{"compound": "HfO2 (polar orthorhombic, No. 29) doped with Gd and Ta on 6.25% and 6.25% of the cation sites respectively", "system": "unstressed, disorder represented by a single Hf28Gd2Ta2O64 quasirandom cell", "method": "r2SCAN+rVV10", "remark": "not checked against measurements", "polycrystalline bulk modulus in the Hill approximation [GPa]": 222, "G_H [GPa]": 116}